Computed values

crystal & case & functional & remark & result \\
\hline
amorphous Ga-Zn oxide (Ga:Zn = 1:2) & Ga atom (bonded to 4 O; 2.65 Å from the defect) at an O vacancy (charge +2; the missing O was bonded to 2 Ga and 2 Zn; nearest metals Zn at 2.1 Å, Ga at 2.5 Å, Ga at 2.6 Å, Ga at 2.6 Å and Zn at 2.7 Å) & HSE06 on r²SCAN geometries & such values missed their lab check; a learned potential made the glass & quadrupole coupling C_Q of ⁷¹Ga 24.4 MHz \\
amorphous In-Ga oxide (In:Ga = 1:1) & Ga atom (bonded to 5 O; 3.39 Å from the defect) at an O vacancy holding one H (charge +1; as H on metal; the missing O was bonded to 1 In and 2 Ga; nearest metals Ga at 1.6 Å, In at 2.2 Å, Ga at 2.8 Å, In at 3.4 Å and Ga at 3.6 Å) & HSE06 on r²SCAN geometries & such values missed their lab check; a learned potential made the glass; includes a lasting rearrangement of the glass & quadrupole coupling C_Q of ⁷¹Ga 19.4 MHz \\
amorphous Ga-Zn oxide (Ga:Zn = 2:1) & Ga atom (bonded to 4 O; 2.50 Å from the defect) at an O vacancy (charge +2; the missing O was bonded to 3 Ga; nearest metals Ga at 2.0 Å, Ga at 2.5 Å, Ga at 3.1 Å, Ga at 3.5 Å and Ga at 3.5 Å) & DFT-r2SCAN & such values missed their lab check; a learned potential made the glass & quadrupole coupling C_Q of ⁷¹Ga 16.9 MHz; field-gradient asymmetry η 0.76 \\
amorphous InGaZnO$_{4}$ (a-InGaZnO$_{4}$) & Ga atom (bonded to 4 O; 3.55 Å from the defect) at an O vacancy holding one H (charge -1; as H on metal; the missing O was bonded to 2 Ga and 1 Zn; nearest metals Ga at 1.5 Å, Ga at 1.5 Å, Zn at 2.0 Å, Zn at 3.8 Å and In at 3.8 Å) & DFT-r2SCAN & such values missed their lab check; a learned potential made the glass; metals trap two of the electrons, and in HSE06 such forms are almost never as stable as charge +1 & quadrupole coupling C_Q of ⁷¹Ga 11.3 MHz; field-gradient asymmetry η 0.28 \\
amorphous phase of In-Ga-Zn-O with 1:3:2 cation stoichiometry & Ga atom (bonded to 4 O; 3.63 Å from the defect) at an O vacancy (charge 0; the missing O was bonded to 1 In and 2 Zn; nearest metals Zn at 1.8 Å, In at 1.8 Å, Zn at 1.8 Å, In at 3.4 Å and In at 3.4 Å) & DFT-r2SCAN & such values missed their lab check; a learned potential made the glass & quadrupole coupling C_Q of ⁷¹Ga 19.5 MHz; field-gradient asymmetry η 0.67 \\
amorphous In-Ga-Zn oxide (In:Ga:Zn = 1:4:1) & Ga atom (bonded to 4 O; 3.98 Å from the defect) at interstitial H (charge +1; as a hydroxyl; nearest metals Zn at 2.5 Å, Ga at 2.5 Å, Ga at 2.6 Å, Zn at 2.6 Å and Ga at 2.7 Å) & DFT-r2SCAN & such values missed their lab check; a learned potential made the glass & quadrupole coupling C_Q of ⁷¹Ga 12.3 MHz; field-gradient asymmetry η 0.77 \\
amorphous In-Ga oxide (In:Ga = 2:1) & Ga atom (bonded to 4 O; 3.48 Å from the defect) at an O vacancy holding one H (charge -1; as H on metal; the missing O was bonded to 3 In and 1 Ga; nearest metals In at 1.9 Å, Ga at 2.1 Å, In at 2.1 Å, In at 2.6 Å and In at 3.3 Å) & LAK on r²SCAN geometries & such values missed their lab check; a learned potential made the glass; the structure isn't a minimum in HSE06; it may ionize in a larger cell; metals trap two of the electrons, and in HSE06 such forms are almost never as stable as charge +1 & quadrupole coupling C_Q of ⁷¹Ga 14.9 MHz \\
amorphous Ga-Zn oxide (Ga:Zn = 5:1) & Ga atom (bonded to 4 O; to 5 O without the defect; 3.91 Å from the defect) at an O vacancy holding one H (charge -1; as H on metal; the missing O was bonded to 3 Ga; nearest metals Ga at 1.8 Å, Ga at 1.8 Å, Ga at 1.9 Å, Zn at 3.6 Å and Ga at 3.6 Å) & HSE06 on r²SCAN geometries & such values missed their lab check; a learned potential made the glass; metals trap two of the electrons & quadrupole coupling C_Q of ⁷¹Ga -23.5 MHz \\
amorphous phase of In-Ga-Zn-O with 2:3:1 cation stoichiometry & Ga atom (bonded to 4 O; 3.21 Å from the defect) at interstitial H (charge +1; as a hydroxyl; nearest metals Ga at 2.4 Å, Ga at 2.5 Å, Ga at 3.2 Å, Ga at 3.2 Å and In at 3.5 Å) & LAK on r²SCAN geometries & such values missed their lab check; a learned potential made the glass; includes a lasting rearrangement of the glass & quadrupole coupling C_Q of ⁷¹Ga 24.0 MHz \\
amorphous Ga-Zn oxide (Ga:Zn = 1:1) & Ga atom (bonded to 4 O; 3.26 Å from the defect) at an O vacancy holding one H (charge -1; as H on metal; the missing O was bonded to 2 Ga and 1 Zn; nearest metals Zn at 1.7 Å, Ga at 1.7 Å, Ga at 2.1 Å, Zn at 3.4 Å and Ga at 3.5 Å) & HSE06 on r²SCAN geometries & such values missed their lab check; a learned potential made the glass; metals trap two of the electrons & quadrupole coupling C_Q of ⁷¹Ga -18.3 MHz \\
amorphous Ga$_{2}$O$_{3}$ (a-Ga$_{2}$O$_{3}$) & Ga atom (bonded to 4 O and 1 H; to 5 O without the defect; 1.93 Å from the defect) at an O vacancy with one H 2.9 Å away (charge -1; as H on metal; the missing O was bonded to 3 Ga; the metals nearest to the vacant site are Ga at 1.3 Å, Ga at 1.6 Å, Ga at 2.6 Å, Ga at 3.5 Å and Ga at 3.5 Å) & LAK on r²SCAN geometries & such values missed their lab check; a learned potential made the glass; metals trap two of the electrons & quadrupole coupling C_Q of ⁷¹Ga -20.5 MHz \\
amorphous phase of In-Ga-Zn-O with 2:1:2 cation stoichiometry & Ga atom (bonded to 4 O and 1 H; to 4 O without the defect; 1.86 Å from the defect) at an O vacancy with one H 2.9 Å away (charge -1; as H on metal; the missing O was bonded to 2 Ga and 1 Zn; the metals nearest to the vacant site are In at 2.1 Å, In at 2.1 Å, Zn at 2.2 Å, Zn at 3.3 Å and Ga at 3.4 Å) & LAK on r²SCAN geometries & such values missed their lab check; a learned potential made the glass; it may ionize in a larger cell; metals trap two of the electrons, and in HSE06 such forms are almost never as stable as charge +1; includes a lasting rearrangement of the glass & quadrupole coupling C_Q of ⁷¹Ga -20.8 MHz \\
amorphous phase of In-Ga-Zn-O with 1:2:1 cation stoichiometry & Ga atom (bonded to 5 O; to 4 O without the defect; 3.84 Å from the defect) at an O vacancy with one H 3.5 Å away (charge -1; as H on metal; the missing O was bonded to 1 In and 2 Ga; the metals nearest to the vacant site are In at 1.5 Å, Ga at 1.7 Å, In at 2.6 Å, Ga at 2.9 Å and Ga at 3.2 Å) & DFT-r2SCAN & such values missed their lab check; a learned potential made the glass; metals trap two of the electrons, and in HSE06 such forms are almost never as stable as charge +1; the sign means little, as η is near 1 & quadrupole coupling C_Q of ⁷¹Ga -11.4 MHz; field-gradient asymmetry η 1 \\
amorphous In-Ga oxide (In:Ga = 1:5) & Ga atom (bonded to 5 O at 1.90 to 2.06 Å), defect-free, quenched sample 7 & LAK on r²SCAN geometries & such values missed their lab check; a learned potential made the glass & quadrupole coupling C_Q of ⁷¹Ga 12.9 MHz \\
amorphous In-Ga mixed oxide with a molar In-to-Ga ratio of 1:2 & Ga atom (bonded to 4 O; 3.86 Å from the defect) at an O vacancy (charge +2; the missing O was bonded to 1 In and 2 Ga; nearest metals Ga at 2.1 Å, In at 2.1 Å, Ga at 2.2 Å, Ga at 2.6 Å and Ga at 3.4 Å) & HSE06 on r²SCAN geometries & such values missed their lab check; a learned potential made the glass & quadrupole coupling C_Q of ⁷¹Ga 22.6 MHz \\
amorphous phase of In-Ga-Zn-O with 3:2:1 cation stoichiometry & Ga atom (bonded to 6 O at 1.88 to 2.25 Å), defect-free, quenched sample 5 & LAK on r²SCAN geometries & such values missed their lab check; a learned potential made the glass & quadrupole coupling C_Q of ⁷¹Ga -14.8 MHz \\
amorphous phase of In-Ga-Zn-O with 5:1:3 cation stoichiometry & Ga atom (neighbours O at 1.82, 1.85, 1.85 and 2.00 Å; nearest metal Zn at 2.83 Å; 1.77 Å from the defect) at an O vacancy (charge +2; the missing O was bonded to 1 In, 1 Ga and 1 Zn; nearest metals Ga at 1.8 Å, Zn at 2.1 Å, In at 2.4 Å, Zn at 3.3 Å and In at 3.4 Å) & HSE06 on r²SCAN geometries & such values missed their lab check; a learned potential made the glass & quadrupole coupling C_Q of ⁷¹Ga 39.8 MHz; field-gradient asymmetry η 0.28 \\